First-principles data

Calculations on the Sc-Ni-Al compound ScNiAl5 (space group P4/mmm) with DFT (r2SCAN) yield a cell volume per atom of 16.1 Å³ per atom.
Calculations on Ag2 Li1 P1 S4 (space group I-42m) with DFT (r2SCAN) yield a cell volume per atom of 21.3 Å³ per atom.
With DFT (r2SCAN), we obtain for the Mo-Fe-Al compound MoFe14Al (space group Cmmm) a cell volume per atom of 12.1 Å³ per atom.
Calculations on La6 P2 Si1 Te3 (space group C2/m) with r²SCAN+rVV10 yield a cell volume per atom of 31.1 Å³ per atom.